Calculated properties

We ran hybrid DFT (HSE06) on a slab model of the (101̄0) surface of Ta₂Fe₃Co (~12 Å thick, indexed on the ordered crystal's axes, outermost Fe replaced by Mn) (remark: doubtful) and found that its vacuum work function is 4.23 eV.

When the (1 0 0) Au₂SnBi surface (Pmmn) (8.8 Å slab) is calculated with WC (remark: doubtful), the DOS near EF (about ±0.2 eV) is 0.463 states/eV per atom.

We ran DFT (r2SCAN) on neutral Vac_O (next to 2 Ga and 2 Mg) in ordered MgGa₁.₅Al₀.₅O₄ (R3m) (supercell size: 28 atoms) and found that its theoretical widest band gap in the vicinity of the Fermi level is 2.430 eV and its theoretical HOMO-LUMO gap is 2.430 eV.

When BaAu₃In₃ (Pmmn) is calculated with SevenNet-l3i5 (machine-learned potential), the formation energy per atom is -0.50 eV per atom.

When Ba_Cs (site 2 of 2) in Cs₂GeSe₄ (C2/m) (substituted fraction x = 1/12) is calculated with hybrid DFT (HSE06), the substitution energy E_sub is -0.38 eV.

We ran hybrid DFT (HSE06) on Nb_Zr in PbZrO₃ (Imma) (substituted fraction x = 1/6) and found that its theoretical widest band gap in the vicinity of the Fermi level is 2.997 eV and its theoretical HOMO-LUMO gap is 0.000 eV.

We ran DFT (LDA) on a two-dimensional structure of RhSbS₃ (P2₁/m) (1-layer) and found that its EA is 4.89 eV.

We ran DFT (r2SCAN) on the (101̄0) AuCuSn₂ surface (P3̄m1) (11.0 Å slab) and found that its vacuum work function is 4.45 eV.

When neutral Vac_Pt (5-fold site) in Sr₂Pt₃Ga₄Sn (P4̄m2) (supercell size: 30 atoms) is calculated with hybrid DFT (HSE06), the DOS near EF (about ±0.4 eV) is 0.379 states/eV per atom.

When ordered In₀.₄Ga₀.₆As₀.₆Sb₀.₄ (Imm2) is calculated with DFT (r2SCAN), the unit-cell edge length a is 4.243 Å, the unit cell dimension b is 21.39 Å, the c-axis length is 6.034 Å, the ρ is 5.501 g/cm³, the mean nearest-neighbour distance is 2.544 Å and the closest atom–atom distance is 2.469 Å.

We ran EAM (force field) on the (1 1 0) WMo₂Co₂ surface (I4mm) (8.8 Å slab) and found that its specific surface energy is 2.15 J m⁻².

We ran BEEF-vdW on As_Si (site 5 of 5) in Sn₄Ge₃Si₅ (P3m1) (substituted fraction x = 1/15) and found that its theoretical HOMO-LUMO gap is 0.000 eV.